Simulation summary

CaO (calcium oxide), (110)-oriented surface, 10.2 Å thick | DFT (PBE) | electron affinity: 1.44 eV; vs experimental value: CaO (Fm-3m): electron affinity 1 eV
monoclinic ordered CdS0.75Se0.25 in Cm, (010)-oriented surface, 6.4 Å thick | PBE0@PBE | electron affinity: 3.54 eV
WMo2S6 in Cm, sheet, 2 layers | HSE06@PBE (remark: doubtful) | electron affinity: 3.67 eV
cubic ordered Si0.5Sn0.5 in F-43m, (110)-oriented surface, 10.6 Å layer with hydrogen surface passivation | DFT (PBE) | electron affinity: 3.47 eV
trigonal ordered Ge0.75Si0.25 in P3m1, (11-20)-oriented surface, 6.0 Å layer with hydrogen surface passivation | optB88-vdW | electron affinity: 3.31 eV
tetragonal ordered ZnS0.4Se0.6 in I-4m2, (100)-oriented surface, 6.0 Å thick | PBE+D4 | electron affinity: 3.60 eV
β-platinum(II) iodide in P2_1/c, (010)-oriented surface, 12.8 Å thick | DFT (PBE) | electron affinity: 5.00 eV
trigonal ordered Si0.5Ge0.25Sn0.25 in P3m1, (11-20)-oriented surface, 4.1 Å layer with hydrogen surface passivation | HSEsol | electron affinity: 2.43 eV
monoclinic ordered InTe0.25Se0.25S0.5 in Cm, isolated sheet, 2-layer-thick film | r2SCAN+D4 (remark: doubtful) | electron affinity: 4.13 eV
c-boron nitride, (110)-oriented surface, 9.0 Å thick | HSE03 | electron affinity: 3.98 eV; vs experimental value: BN (cubic, F-43m): electron affinity -0.3 eV
GaAl2P2As in Imm2, (010) surface, 3.9 Å film | HSE06@PBE | electron affinity: 3.28 eV
Sb3GaSe3STe2, isolated sheet | r2SCAN+D3(BJ) (remark: doubtful) | electron affinity: 4.53 eV
B1 barium selenide, (001)-oriented surface, 13.1 Å thick | HSE06+D3(BJ) | electron affinity: 2.09 eV; vs experimental value: BaSe (cubic, Fm-3m): electron affinity 0.95 eV (298 K)
MgSr2H6, (10-10) slab, approximately 9 Å thick, indexed in the ordered unit cell, with Br on the outermost H sites | HSE06@PBE | electron affinity: 1.96 eV
rhombohedral BiSbSTe2 in R3m, isolated sheet, 3-layer-thick film | HSE06@PBE (remark: doubtful) | electron affinity: 4.22 eV
rhombohedral ordered ZrNCl0.5Br0.5 in R3m, isolated sheet, 1-layer slab | DFT (r2SCAN) (remark: doubtful) | electron affinity: 4.82 eV